First-principles data

We ran rev-vdW-DF2 on a sheet of AlCl3 in R-3 (3 layers) and found that its CBM depth below vacuum is 2.54 eV. When the (10-11) surface plane of trigonal Mg1 N2 Zn2 in P-3m1 (5.1-Å-thick slab) is calculated with HSEsol, the CBM depth below vacuum is 3.10 eV. We ran mTASK on a 2D form of monoclinic I4 Li1 Y1 in P2/m (2-layer-thick film) and found that its CBM depth below vacuum is 2.90 eV. We ran rVV10 on a 2D form of rhombohedral Bi2 Ca1 S4 in R-3m (2-layer-thick film) and found that its CBM depth below vacuum is 5.14 eV. When the (0 1 0) surface plane of monoclinic Ba1 Cu1 Sc1 Se3 in P2_1/m (6.0-Å-thick slab) is calculated with HSEsol, the CBM depth below vacuum is 3.17 eV. We ran DFT-HSE06 on the (0 1 0) surface plane of orthorhombic Al1 In4 P2 Sb3 in Imm2 (6.6-Å-thick slab) and found that its CBM depth below vacuum is 4.45 eV. When a sheet of HfPt3S8 in C2/m (2 layers) is calculated with DFT (LDA), the CBM depth below vacuum is 5.51 eV. When the (0 1 0) surface plane of monoclinic Ag1 Ca1 La1 Te3 in P2_1/m (10.8-Å-thick slab) is calculated with PBEsol+D3(BJ), the CBM depth below vacuum is 4.01 eV.